formula & space group & system & theory & result \\
\hline
Sn$_{2}$MgO$_{3}$ & Pmn2$_{1}$, #31 & +1% biaxial strain in the (001) plane & BLYP & calculated band-gap energy 1.6 eV \\
TaGe$_{2}$ & Pnma, #62 & +1% uniaxial strain along [100] & r2SCAN meta-GGA & longest Ta–X distance (X = first-shell neighbor) 2.907 Å; mean transverse strain ε$_{trans}$ -0.263 % \\
AuSn$_{4}$Sb & R-3m, #166 & - & DFT (PBEsol) & V/N 27 Å^3/atom \\
C4H6N6O3 & C2/c & - & vdW-DF-cx & calculated E$_{g}$^dir 2.214 eV \\